Computed values

compound	symmetry	system	method	remark	result
Au$_3$Ca$_6$Cu$_2$Pd	Cmmm	-	PBEsol	-	incompressibility 53 GPa
Al$_6$Co$_3$Ni$_2$Rh	C2/m	(001) surface plane, t$_{film}$ = 12.2 Å	PBEsol	-	work function 4.94 eV
Y3RhGa3Sn2	P-62m	(10-10) surface, 12.4 Å film	HSE06	-	work function 3.41 eV
Al$_4$Mn$_3$O$_{12}$Y	Im$\bar{3}$	-	PBE0	not the ground state	calculated largest energy gap near the Fermi level 5.037 eV; calculated energy gap between occupied and unoccupied states 5.037 eV; maximum local spin moment 3.826 μB
In$_3$SbTe$_2$	Immm	(100) surface plane, t$_{film}$ = 6.5 Å	HSE06	-	calculated electronic band gap 0.00 eV
PdCu8	I4/mmm	(100) surface, 11.5 Å film	HISS	doubtful: it includes the strain energy of another functional's geometry	surface formation energy 1.53 J/m2
Fe$_3$Si	P6$_3$/mmc	(0001) surface plane, t$_{film}$ = 8.1 Å	rVV10	-	surface formation energy 2.06 J/m2
IrPTi	P$\bar{6}$2m	(10$\bar{1}$0) surface plane, t$_{film}$ = 16.1 Å	vdW-DF2	doubtful: it includes the strain energy of another functional's geometry	surface formation energy 1.59 J/m2
orthorhombic MgCuSiO4	Imma, #74	-	r2SCAN	-	formation energy from the elements -2.26 eV per atom
SrCaSi	F-43m	neutral Sr vacancy, 24-atom cell	SOGGA	doubtful: the moment doesn't fit the electron count, so bands are partly filled on this k-mesh	calculated largest energy gap near the Fermi level 0.400 eV; calculated energy gap between occupied and unoccupied states 0.000 eV
Ba$_4$CaGe$_4$Mg$_3$	Pm	-	PBEsol	-	formation energy from the elements -0.55 eV per atom
Cd4Zn2SeTe5	P1	Ag substituting for Cd (site 3 of 4), 1 in 8	r2SCAN	-	lattice parameter a 4.379 Å; length of lattice vector b 7.371 Å; c-axis lattice parameter 11.89 Å; average distance from the impurity site to the 4 nearest atoms 2.791 Å; relative change in mean atomic volume -1.244 %
ordered Ta$_{0.75}$Nb$_{0.25}$Co$_2$	P3m1	Fe replacing Co (site 3 of 4), 1 out of 24	r2SCAN	-	DOS within ~0.4 eV of E$_F$ 1.194 states/eV per atom; spin polarization near the Fermi level -14.13 %; maximum local spin moment 2.684 μB
As$_2$BaNiV	I$\bar{4}$m2	Cu replacing Ni, 1 out of 5	r2SCAN	-	lattice parameter a 4.024 Å; c-axis lattice parameter 13.21 Å; average distance from the impurity site to the 4 nearest atoms 2.478 Å; relative change in mean atomic volume 0.775 %
CoGaMo$_4$Se$_8$	F$\bar{4}$3m	-	PET-OMat-S (machine-learned potential)	-	volume per atom 20.4 A^3/atom
Ga$_3$Pt$_4$SiY$_2$	C222	In replacing Ga (4-fold site), 1 out of 9	r2SCAN	-	energy of substitution 0.99 eV
L12 CrPt$_3$	-	Cu replacing Pt, 1 out of 24	r2SCAN	-	lattice parameter a 3.886 Å; average distance from the impurity site to the 12 nearest atoms 2.715 Å; relative change in mean atomic volume -0.618 %
CoMg$_2$RhSi	Pmc2$_1$	-	r2SCAN	-	volume per atom 15.0 A^3/atom
SrZn2GeSi	I4mm	(100) surface, 6.5 Å film	r²SCAN+SOC	doubtful: it includes the strain energy of another functional's geometry	surface formation energy 0.94 J/m2
Sn$_2$SrTe$_3$	C2/m	S replacing Te (site 1 of 2), 1 out of 15	HSE06	doubtful: the cells may differ in a second way, such as a distortion that only some of them made, so their differences needn't come from the stated change	energy of substitution -0.36 eV
CsBH4	F-43m	(001) surface, 3.6 Å film	HSE06	-	calculated electronic band gap 6.27 eV
Br$_2$Cl$_4$Rb$_2$Zr	C2/m	(010) surface plane, t$_{film}$ = 10.9 Å	rev-vdW-DF2	doubtful: it includes the strain energy of another functional's geometry	surface formation energy 0.15 J/m2
CoCsK$_2$O$_2$	I4/mmm	-	r2SCAN	-	maximum local spin moment 1.753 μB
Co$_6$Nb$_5$Ta$_2$	R$\bar{3}$m	(10$\bar{1}$1) surface plane, t$_{film}$ = 12.6 Å	PBEsol	-	DOS within ~0.2 eV of E$_F$ 1.280 states/eV per atom
BaB2PbO6	R-3	N substituting for O, 1 in 24	r²SCAN+rVV10	doubtful: it includes the strain energy of another functional's geometry	energy of substitution 4.67 eV
AsGe$_{11}$Nb$_{12}$Sc$_8$	Imm2	-	SG4	-	DOS within ~0.4 eV of E$_F$ 0.544 states/eV per atom
GeLa$_8$S$_3$Se$_4$	R$\bar{3}$m	Br replacing Se (site 2 of 2), x_Br = 12.5%	r²SCAN+SOC	-	DOS within ~0.4 eV of E$_F$ 0.485 states/eV per atom
NbFe4B2	Cmmm	(100) surface, 6.7 Å film	MACE-MPA-0 (machine-learned potential)	-	surface formation energy 2.56 J/m2
Cs4Re6Se13	C2/c	W substituting for Re (site 2 of 3), 1 in 12	r2SCAN	-	lattice parameter a 10.56 Å; length of lattice vector b 17.94 Å; c-axis lattice parameter 14.35 Å; average distance from the impurity site to the 9 nearest atoms 2.614 Å; relative change in mean atomic volume 0.358 %
Ir$_4$Nb$_5$Pd	P4/mmm	-	r²SCAN+SOC	-	DOS within ~0.2 eV of E$_F$ 0.796 states/eV per atom
Ni3GeSe4	Amm2	-	PBEsol+DMFT	-	maximum long-time d-shell magnetic moment in the paramagnetic phase 0.333 μB; largest instantaneous d-shell magnetic moment 1.069 μB; quasiparticle mass enhancement 1/Z 1.917
Cu$_3$Ni$_3$S$_8$	R$\bar{3}$m	neutral Ni self-interstitial, 28-atom cell, chemical potentials of the pure elements	r²SCAN+rVV10	-	formation energy E$_f$ 0.00 eV